KAuSe2O8 (P-1) was studied in MACE-MPA-0 (machine-learned potential), where its bulk modulus equals 14 GPa. Within MACE-MPA-0 (machine-learned potential), PdV7Ge4 (P-3m1) is found to have a bulk modulus of 163 GPa. Cu6MgGe (Cmmm) (Cmmm order) was studied in PET-OMat-S (machine-learned potential), where its bulk modulus equals 110 GPa. Within MACE-MPA-0 (machine-learned potential), ScGa (Pnma) is found to have a bulk modulus of 74 GPa. CoPt3 (Cmmm) was studied in DFT-r2SCAN, where its bulk modulus equals 244 GPa. Pb2MnZnO2SeS (P3m1) was studied in MACE-MPA-0 (machine-learned potential), where its bulk modulus equals 40 GPa. Within PET-MAD-S 1.6 (machine-learned potential), NbTa3C2 (C2/m) is found to have a bulk modulus of 241 GPa. Ga4C2SSe (I-4) (with the lattice vectors of Al4C2SSe) was studied in DFT-PBEsol, where its bulk modulus equals 140 GPa. RbSbF4 (C2) was studied in SevenNet-0 (machine-learned potential), where its bulk modulus equals 12 GPa. Within MACE-MPA-0 (machine-learned potential), D022-Mn3Ga (I4/mmm) (remark: not the ground state; doubtful: it relaxed to a cell whose proportions differ from the given one's by over 8%) is found to have a bulk modulus of 121 GPa. Re3Ir (Pm-3m) was studied in SevenNet-0 (machine-learned potential), where its bulk modulus equals 362 GPa. YbCd2P2 (P-3m1) was studied in MACE-MPA-0 (machine-learned potential), where its bulk modulus equals 62 GPa. Within MACE-MPA-0 (machine-learned potential), Mg2TiGeO6 (C2/m) is found to have a bulk modulus of 163 GPa. Within DFT (LDA), Na2BeGeAs2 (P3m1) is found to have a bulk modulus of 45 GPa. ZrTaC2 (P-3m1) was studied in HSEsol, where its bulk modulus equals 302 GPa. Within MACE-MPA-0+D3(BJ) (machine-learned potential), CaSiP2O8 (C2/c) is found to have a bulk modulus of 90 GPa. Within DFT-HSE06, Ba2Ag4InSn3 (P-4m2) is found to have a bulk modulus of 49 GPa. Mg6NiGa2 (P-62m) was studied in DFT-PBEsol, where its bulk modulus equals 52 GPa. NbMoSe4 (Pm) was studied in rVV10, where its bulk modulus equals 49 GPa. ScRu2BP (Cmcm) (with the lattice vectors of YRu2BP) was studied in DFT-PBEsol, where its bulk modulus equals 164 GPa. Within DFT-PBEsol, NaLuSe2 (R-3m) is found to have a bulk modulus of 43 GPa. Within DFT-HSE06, Mo3Fe (Pm-3n) (on the lattice of V3Fe) is found to have a bulk modulus of 528 GPa. Within PET-OMat-S (machine-learned potential), Lu3TlC (Pm-3m) is found to have a bulk modulus of 85 GPa. Mg4PdAg2 (R-3m) was studied in DFT-r2SCAN, where its bulk modulus equals 64 GPa. Y2AgZn4Ga3 (P-4m2) was studied in DFT-HSE06, where its bulk modulus equals 81 GPa. SrLaPt2P2 (P-3m1) was studied in DFT-PBEsol, where its bulk modulus equals 107 GPa. Within PET-OMat-S (machine-learned potential), MgRu4Ga3 (R-3m) is found to have a bulk modulus of 168 GPa. Within PET-MAD-S 1.6 (machine-learned potential), AgCa2GaS4 (Pmn2_1) is found to have a bulk modulus of 31 GPa. Rh2Co8Ni (C2/m) was studied in PET-OMat-S (machine-learned potential), where its bulk modulus equals 156 GPa. Sc2Sn2O7 (Fd-3m) was studied in rigid-ion Morse (force field), where its bulk modulus equals 157 GPa. Within PET-OMat-S (machine-learned potential), CoRuAg14 (Cmmm) is found to have a bulk modulus of 96 GPa. Within DFT-PBEsol, Li2In2SiS6 (Cc) is found to have a bulk modulus of 28 GPa.